compound & system & theory & remark & result \\
\hline
β-Si3N4 (10-10) surface without adsorbates & surface Si atom (bonded to 3 N; 0.2 Å below the adsorbate-free surface's top heavy atom; Si-N 1.64 to 1.67 Å) beside reacted SiCl4 (split into Cl2Si (on N) and 2 × Cl (on Si)), surface concentration Γ = 0.76 nm⁻² & HSE06 ΔSCF on r²SCAN+rVV10 geometries & its lab check passed, but had no case like this; other products may be lower & Si 2p3/2 binding energy (referenced to the vacuum level of the adsorbate-free surface, calibrated to one measured line) 108.65 eV; Si 2p3/2 chemical shift referenced to the substrate's own Si 2p3/2 line 1.21 eV \\
clean (001)-oriented C54 TiSi2 surface & surface Si atom (bonded to Si and 4 Ti, and to Zr of the adsorbate; 0.3 Å below the adsorbate-free surface's top heavy atom) beside intact adsorbed Zr(NMe2)4, surface concentration Γ = 0.64 nm⁻² & r²SCAN ΔSCF on r²SCAN+rVV10 geometries & its lab check passed, but had no case like this; the thin slab distorts; the surface is metastable, as it has a lower form; a bond of the surface opens & Si 2p3/2 core-level binding energy relative to EF (calibrated against one experimental peak) 98.67 eV; Si 2p3/2 chemical shift referenced to the substrate's own Si 2p3/2 line -0.30 eV; initial-state term of ΔEB(Si 2p3/2) relative to the substrate line -0.27 eV; final-state contribution to the Si 2p3/2 core-level shift relative to the substrate peak -0.03 eV \\